formula  case  functional  remark  solute segregation energy to the energetically preferred site from a substitutional site in bulk WSi2 (negative if bound) [eV]
Ag substituting for W at the (112)[1-10] symmetric tilt grain boundary in C11b WSi2  one solute atom per 0.82 nm²  RPBE  not checked against measurements  -0.94